DFT results

With r2SCAN+rVV10, we obtain for chalcopyrite BeSiAs2 a formation energy of -0.29 eV per atom. Calculations on Zr27O11 [P321] with r2SCAN meta-GGA yield a formation energy of -1.65 eV per atom. Calculations on KZr2Ir2Pt2AlAs2 [R-3m] with r2SCAN meta-GGA yield a formation energy of -0.92 eV per atom. Calculations on CmHf6N9 [R-3] with r2SCAN meta-GGA yield a formation energy of -1.80 eV per atom. With r2SCAN+rVV10, we obtain for MgTe2 [Pbca] a formation energy of -0.69 eV per atom. Calculations on VBO4 [C2/c] with r2SCAN meta-GGA yield a formation energy of -2.48 eV per atom. With r2SCAN meta-GGA, we obtain for V9N4 [R-3m] a formation energy of -0.99 eV per atom. With r2SCAN meta-GGA, we obtain for W4Ge [P4/nmm] a formation energy of 0.05 eV per atom. Calculations on BPH [R3m] with r2SCAN meta-GGA yield a formation energy of -0.31 eV per atom. With r2SCAN meta-GGA, we obtain for Ni3GaB2 [C2/m] a formation energy of -0.28 eV per atom. With r2SCAN+rVV10, we obtain for CsAgTe [P-1] a formation energy of -0.75 eV per atom. Calculations on Sc2AsP [Fd-3m] with r2SCAN meta-GGA yield a formation energy of -1.64 eV per atom. Calculations on Co5Ni [P-62m] with r2SCAN meta-GGA yield a formation energy of 0.01 eV per atom. Calculations on Zr3TaC4 [C2/m] with r2SCAN meta-GGA yield a formation energy of -0.96 eV per atom. With r2SCAN meta-GGA, we obtain for Co2Te3O12 [Cmm2] a formation energy of -0.95 eV per atom. Calculations on LaMoO4 [P21/c] with r2SCAN+U yield a formation energy of -2.85 eV per atom.